Calculated properties

TaVCSe2 (space group #156) | HSE | maximum magnitude of the atomic-sphere moment μ(V) 0.80 μ_B
Ba2YMnO6 (space group #225) | HSE | maximum magnitude of the atomic-sphere moment μ(Mn) 2.57 μ_B | maximum magnitude of the atomic-sphere moment μ(O) 0.18 μ_B
KZrTe2 (space group #160) | HSE | maximum magnitude of the atomic-sphere moment μ(Zr) 0.45 μ_B
K3Cu2RhF9 (space group #164) | HSE | maximum magnitude of the atomic-sphere moment μ(Cu) 0.56 μ_B | maximum magnitude of the atomic-sphere moment μ(Rh) 0.23 μ_B
NiMn(PO4)2 (space group R3) | HSE | maximum magnitude of the atomic-sphere moment μ(Mn) 2.58 μ_B | maximum magnitude of the atomic-sphere moment μ(Ni) 1.77 μ_B
Fr2CuBrCl3 (space group #107) | HSE | maximum magnitude of the atomic-sphere moment μ(Cu) 0.69 μ_B
V3O2F6 (space group #2) | HSE | maximum magnitude of the atomic-sphere moment μ(V) 1.56 μ_B
FeCrV4O12 (space group #5) | HSE | maximum magnitude of the atomic-sphere moment μ(Fe) 4.03 μ_B | maximum magnitude of the atomic-sphere moment μ(Cr) 2.40 μ_B | maximum magnitude of the atomic-sphere moment μ(V) 0.72 μ_B | maximum magnitude of the atomic-sphere moment μ(O) 0.13 μ_B
CsBaHgF6 (space group Imma) | HSE | maximum magnitude of the atomic-sphere moment μ(Hg) 0.35 μ_B | maximum magnitude of the atomic-sphere moment μ(F) 0.17 μ_B
La2Fe2O7 (space group #227) | HSE | maximum magnitude of the atomic-sphere moment μ(Fe) 3.71 μ_B
GaNb4Te6Se2 (space group Imm2) | HSE | maximum magnitude of the atomic-sphere moment μ(Nb) 0.25 μ_B
SrCuAs2O7 (space group #14) | HSE | maximum magnitude of the atomic-sphere moment μ(Cu) 0.77 μ_B